{"formula": "GaZn8Ag2 (001)", "sg": "C2/m", "case": "6.3 Å film", "xc": "HISS", "calculated bandgap [eV]": 0.00}
{"formula": "GaGeSe", "sg": "R-3m", "case": "ultrathin sheet, 1 layer", "xc": "PET-OMat-S+D3(BJ) (machine-learned potential)", "cleavage energy [J m-2]": 0.28}
{"formula": "In4CuPd", "sg": "I422", "case": "neutral palladium-site vacancy, 24-atom cell", "xc": "hybrid DFT (HSE06)", "remark": "doubtful", "electronic DOS in a window of about ±0.4 eV centered on the Fermi energy [states/eV per atom]": 0.332}
{"formula": "NiCo5Rh2", "sg": "R3m", "xc": "SevenNet-0 (machine-learned potential)", "elastic constant C44 [GPa]": 54.37, "VRH Poisson's ratio": 0.370, "longitudinal wave speed c_L in a polycrystal [km s⁻¹]": 5.849, "polycrystalline transverse sound velocity [km s⁻¹]": 2.653, "Θ_D (elastic) [K]": 391.7}